{"formula": "Ta4SnC2S", "sg": "P-6m2", "xc": "PET-MAD-S 1.6 (machine-learned potential)", "arithmetic mean of the Voigt and Reuss shear moduli [GPa]": 74.24, "Young's modulus (Voigt–Reuss–Hill average) [GPa]": 194.6, "C11 [GPa]": 253.7, "C12 [GPa]": 94.90, "C13 [GPa]": 148.5, "C33 [GPa]": 266.2}
{"formula": "LiCN", "sg": "Pnma", "xc": "PET-OMAD-S (machine-learned potential)", "arithmetic mean of the Voigt and Reuss shear moduli [GPa]": 4.96, "Young's modulus (Voigt–Reuss–Hill average) [GPa]": 11.87, "ν (Hill average)": 0.196, "polycrystalline P-wave velocity [km s⁻¹]": 3.490, "S-wave velocity of the polycrystalline material [km s⁻¹]": 2.146, "Debye temperature from elastic wave velocities [K]": 274.6}
{"formula": "Mg3MoN3", "sg": "Cmcm", "xc": "PET-OMAD-S (machine-learned potential)", "arithmetic mean of the Voigt and Reuss shear moduli [GPa]": 70.85, "Young's modulus (Voigt–Reuss–Hill average) [GPa]": 178.2, "ν (Hill average)": 0.258, "polycrystalline P-wave velocity [km s⁻¹]": 7.177, "S-wave velocity of the polycrystalline material [km s⁻¹]": 4.100, "Debye temperature from elastic wave velocities [K]": 594.6}
{"formula": "Ba2TiOS3", "sg": "Immm", "case": "on the lattice of Ba2HfOS3", "xc": "GGA-PBEsol", "arithmetic mean of the Voigt and Reuss shear moduli [GPa]": 31.41, "Young's modulus (Voigt–Reuss–Hill average) [GPa]": 78.03, "ν (Hill average)": 0.242, "polycrystalline P-wave velocity [km s⁻¹]": 4.576, "S-wave velocity of the polycrystalline material [km s⁻¹]": 2.669}